Task: estimate the GGA-PBEsol result for tetragonal AlYLa2N in P4/mmm, No. 123 (remark: doubtful: the cell and its end members may not have kept one structure).
Answer: energy of mixing ΔE_mix (reference states: La3AlN and Y3AlN, both in space group Pm-3m) 34.13 meV/atom

Q: What does DD-r2SCANH+SOC give for trigonal ZrLiRbF6 in P312, No. 149?
A: The calculated lowest direct band-gap energy E_dir is 13.48 eV.

Task: estimate the DFT-LDA result for tetragonal ZnSnO2 in I41/amd, No. 141 (remark: doubtful: the gap is so narrow that the bands may be crossed or inverted).
Answer: calculated lowest direct band-gap energy E_dir 0.116 eV

Q: What does r2SCAN meta-GGA give for tetragonal InGeGaTe3 in I4mm, No. 107 (+1% (100) biaxial strain) (remark: doubtful: the average over energy may be far from the value at the Fermi level itself, and can even change the other way)?
A: The density of states within about 0.2 eV of the Fermi energy is 0.336 states/eV per atom.